r2SCAN+rVV10 run on amorphous SiO₂ surface with 4.1 OH nm⁻², etch step (*O)2Si(OH)2 + HF(g) → (*O)SiF(OH)2 + *OH (HF breaking the Si-O back bond), at one SiO₄ unit with initial-state Si–O distances of 1.60, 1.63, 1.64 and 1.64 Å, lateral cell area 1.45 nm² (remark: this method missed its lab check on barriers; one patch of a glass that a learned potential made; one site of one small amorphous model; the surface is metastable, as it has a lower form) finished: intrinsic activation energy (relative to the adsorbed reactant) = 1.05 eV, TS energy relative to separated reactants = 0.35 eV